Calculated properties

AM05 gives trigonal Ru₂BiO₆ (P-31m, trigonal) a DOS within ~0.4 eV of EF of 0.768 states/eV per atom.